NiV5 [#2]
functional: HSE12
V/N: 12 Å³/atom

Rh2LaB2O [#139]
functional: GGA-PBEsol
V/N: 12 Å³/atom

PbGe8Si3 [P3m1]
functional: DFT-LDA
V/N: 23 Å³/atom

CuPtW [#129]
functional: WC
V/N: 14 Å³/atom